DFT results

compound	case	theory	remark	segregation energy from a substitutional site in bulk Mo (negative if bound) (most stable site) [eV]
Sn-doped Σ3 (112)[1-10] symmetric tilt grain boundary in bcc Mo	one impurity atom per 0.73 nm²	GGA-PBEsol	the same calculation in r2SCAN missed its lab check	-0.24